compound; symmetry; method; result
triclinic ThV2O7·2H2O; #2; DFT (r2SCAN); "effective mass of holes at an angle of 15° to [110] 2.8 m_0; effective mass of holes at an angle of 17° to [1−10] 5.6 m_0; mh at 13° to the (001) plane normal 7.2 m_0"
Rb3IO4; Imm2; DFT (r2SCAN); "m*h,b 1.1 m_0; a-axis hole effective mass 32 m_0; hole effective mass along the c axis 32 m_0"
Rb3VTeSe3; R3m; r²SCAN+rVV10; "hole effective mass in the ab plane 2.1 m_0; hole effective mass along the c axis 2.2 m_0"
orthorhombic K4VP2S9; #33; r²SCAN+rVV10; "m*h,b 0.44 m_0; a-axis hole effective mass 2.2 m_0; hole effective mass along the c axis 5.1 m_0"